Computed values

compound  space group  case  theory  remark  result
Ru2ZnAl3  P4/mmm  Li substituting for Zn, 1 in 4  DFT (r2SCAN)  -  substitutional energy -0.1 eV
trigonal ZrTi₂Pt₃Si₃  No. 156  substitutional Al impurity at the Si site (site 1 of 3), on 1 of 12 sublattice sites  PET-OMat-S (machine-learned potential)  -  substitutional energy 0.1 eV
monoclinic Y₂CrMnO₆  No. 14  (010) face, 11.3 Å thick film  hybrid DFT (HSE06)  not the ground state  average nearest-neighbor distance ⟨dNN⟩ 1.974 angstrom; film thickness t from the outermost nuclear positions 10.15 angstrom; shortest nearest-neighbor distance 1.852 angstrom
triclinic In₄Ga₂As₃Sb₃  No. 1  neutral Ga-on-Sb antisite defect (next to 1 Ga and 3 In), 36-atom supercell, referenced to the pure elements  SCAN+rVV10  doubtful: it includes the strain energy of another functional's geometry  energy of formation 1.1 eV
double perovskite Ba₂YSbO₆  -  substitutional Ti impurity at the Y site, on 1 of 4 sublattice sites  DFT-PBEsol  -  calculated occupied-unoccupied gap 0.000 eV
tetragonal FePt₂Ni₉  No. 123  -  DFT (r2SCAN)  -  unit cell dimension a 3.594 angstrom; unit-cell parameter c 10.73 angstrom
cubic MnRu₂As  No. 225  (110) face, 6.3 Å thick film  PBEsol+DMFT  -  largest long-lived d-shell local moment in the paramagnetic state 3.774 μ_B; max. instantaneous d moment 3.898 μ_B
tetragonal SnGe₅Si₂  No. 82  -  DFT (r2SCAN)  -  G_Hill 53.40 GPa; E_Hill 128.7 GPa; elastic stiffness c11 126.1 GPa; elastic stiffness c12 45.86 GPa; elastic stiffness c13 46.41 GPa; elastic stiffness c33 124.4 GPa
tetragonal TiPt₂Al  No. 123  neutral Al vacancy, 32 atoms/cell  DFT-PBEsol  -  DOS within ~0.4 eV of EF 0.628 states/eV per atom
orthorhombic SrCaZnP₂  No. 36  -  DFT-PBEsol  -  mean atomic volume 23 Å³ per atom
cubic Y₄Sb₃Bi  No. 221  substitutional Te impurity at the Bi site, on 1 of 4 sublattice sites  rev-vdW-DF2  doubtful: it includes the strain energy of another functional's geometry  substitutional energy -1.2 eV
monoclinic Hg₃Zn₃S₄Se₂  No. 8  substitutional Ag impurity at the Hg site (site 2 of 3), on 1 of 9 sublattice sites  DFT (r2SCAN)  -  unit cell dimension a 15.02 angstrom; length of lattice vector b 3.981 angstrom; unit-cell parameter c 9.768 angstrom; doped-site bond distance d_avg, averaged over the 4 nearest neighbours 2.536 angstrom; ΔV_atom/V_atom -0.827 %